First-principles data

Cd$_{2}$ZnSSe$_{2}$ [#8], under biaxial strain of -2% in the (100) plane by r2SCAN => calculated band gap 1.24 eV
Al$_{2}$YLuO$_{6}$ [#156] by PBE => calculated band gap 2.81 eV
YSc2N3 [C2/m] by PBE (remark: doubtful: the gap is so narrow that the bands may be crossed or inverted) => calculated band gap 0.06 eV
ordered YSc$_{0.5}$In$_{0.5}$N$_{2}$ [#8], under biaxial strain of +2% in the (001) plane by PBE => calculated band gap 1.02 eV
tin(II) oxide (SnO), 2D slab by LDA (VWN) => calculated band gap 2.97 eV
Cs$_{2}$SiCl$_{2}$F$_{4}$ [#139] by vdW-DF-C09 => calculated band gap 5.44 eV
AgAlMo₂O₈ [P2, No. 3] by HSE06@PBE => calculated band gap 2.74 eV
TiTaNbC$_{3}$ [#107], under biaxial strain of -1.6% in the (001) plane by MS2 => calculated band gap 0.00 eV
Co$_{2}$AlSi$_{2}$ [#164] by r2SCAN+rVV10 => calculated band gap 0.00 eV
Na$_{5}$AgF$_{6}$ [#10], +0.8% uniaxial deformation along [100] by PBEsol => calculated band gap 2.34 eV
YAlN$_{2}$ [#123], with the lattice vectors of YScN$_{2}$ by r2SCAN => calculated band gap 0.28 eV
InGa$_{5}$S$_{6}$ [#8], with the lattice vectors of InGa$_{5}$Se$_{6}$ by HSE06@PBE => calculated band gap 1.60 eV